Computed values

CuMnNpS4 (Imma) | DFT (r2SCAN) | formation energy: -1.2 eV/atom